Calculated properties

| compound | space group | system | functional | remark | result | experiment |
|---|---|---|---|---|---|---|
| cubic perovskite cesium trifluorostannate | - | - | DFT (PBE) | doubtful | minimum optical phonon frequency ω$_{min}$ at the Γ point (imaginary modes negative) -113.1 cm⁻¹ | - |
| WMoSi$_{4}$ (tungsten molybdenum silicide) | P2, no. 3 | (100) in-plane biaxial strain of +1.5% | PBE0 | doubtful: the step to a band edge, which was taken from another method's bands, may not hold here | theoretical bandgap 1.04 eV | - |
| K2LiOs2O6 | R-3 | - | SevenNet-l3i5 (machine-learned potential) | - | K$_{0}$ 67 GPa | - |
| Mo2S3Se | P3m1 | - | PBE+D3(BJ) | - | mean atomic volume 17.8 Å^3/atom | - |
| ZrSSe | - | two-dimensional crystal | optB88-vdW | - | formation enthalpy -1.58 eV/atom | - |
| Ga2TeSe | P-6m2 | -1.6% uniaxial strain along [1-100] | PBE+D3(BJ) | - | mean transverse normal strain 0.367 % | - |
| NbMo3S8 | Pmm2 | +4.5% uniaxial strain along [001] | r²SCAN+D3(BJ) | - | density of states N(E) averaged over approximately E$_{F}$ ± 0.4 eV 0.217 states/eV per atom; strain-induced change in total energy 21.72 meV/atom; σ$_{uniaxial}$ (tensile > 0) 8.455 GPa | - |
| galena (PbS) | Fm-3m | - | rev-vdW-DF2 | - | electron effective mass m* 0.15 m0 | electron mass = 0.16 m_e (halite) |
| rubidium hexafluoroplatinate(IV) | P-3m1, no. 164 | [11-20]–[1-100] shear strain: +1.5% | PBE0@PBE | - | theoretical bandgap 5.50 eV | - |
| FeScO3 | R32 | at 4 GPa | rigid-ion Morse (force field) | - | mean atomic volume 10.6 Å^3/atom | - |
| intermetallic AlV | P-6m2, no. 187 | (0001) in-plane biaxial strain of -0.75% | DFT (PBEsol) | - | lattice strain Δd/d$_{0}$ of the (0001) planes 0.307 % | - |
| BST 50/50 | Fm-3m, no. 225 | - | DFT (PBE) | - | formation enthalpy -3.08 eV/atom | - |